## monoclinic In$_2$Ti$_2$O$_7$ (space group C2/m, #12), biaxial ε$_∥$ = +1%, (001) plane
PBEsol results
calculated lowest direct band-gap energy E$_{dir}$: 3.119 eV

## orthorhombic Mg$_2$WO$_5$ (space group Cmcm, #63)
SCAN results
calculated band gap: 2.82 eV

## tetragonal MgGe$_5$O$_6$ (space group P4mm, #99), at p = 3 GPa
rev-vdW-DF2 results
V/N: 13.6 Å3/atom

## tetragonal FeRh$_2$Al$_4$ (space group I4/mmm, #139)
MACE-MPA-0 (machine-learned potential) results
c$_{44}$: 96.05 GPa
Voigt-Reuss-Hill Poisson ratio ν$_{VRH}$: 0.261
v$_L$ (polycrystal): 6.697 km s⁻¹
aggregate shear-wave velocity V$_S$: 3.809 km s⁻¹
elastic-constant Debye temperature T$_D$: 517.6 K

## rhombohedral Ag$_3$Cu$_2$NiBi$_2$ (space group R3m, #160), lattice parameters set to Ag$_3$Cu$_2$NiSn$_2$ values
r²SCAN results
density of electronic states g(E) within roughly 0.2 eV on either side of the Fermi level: 0.242 states/eV per atom

## Hf4ZrTiN4O6 (space group Cm)
PBEsol results
V/N: 13.4 Å3/atom

## Ti3VC3N (space group R3m)
SG4 results
enthalpy of formation: -1.07 eV/atom

## orthorhombic Na$_2$MgI$_4$ (space group Cmmm, #65)
PBEsol results
lowest Γ-point phonon frequency excluding acoustic modes (imaginary reported as negative): 44.99 1/cm